Computed values

When the reaction In-O + H2S → In-SH + H-O of one molecule with one In-O bond in In2O3 with an amorphous structure (at one 2.1 Å bond picked as typical, with the attacked In bonded to 5 O, and the leaving O to 4 In at angles of 99°, 106° and 126° to the bond, at the transition state) is calculated with r²SCAN+rVV10 (remark: a learned potential made the glass; other bonds change too), the net Bader charge of the indium atom under attack is 1.89 e, the Bader charge q(O) of the leaving atom is -1.25 e, the Bader effective charge of the S atom originating from the molecule is -0.20 e and the AIM charge on the hydrogen atom being transferred is 0.24 e.